At the rev-vdW-DF2 with HSE06 band edges level, Si on the O site (Si_O) in ZrHfO4 (Cmmm, no. 65) (at the 4g Wyckoff position with 1 Hf and 2 Zr nearest neighbors averaging 2.10 Å, chemical potentials fixed at their pure-element values) (remark: an unsure finite-size correction; not checked against measurements) shows a formation energy with Fermi level in mid gap of 4.47 eV and a most stable charge with Fermi level in mid gap of 6 e.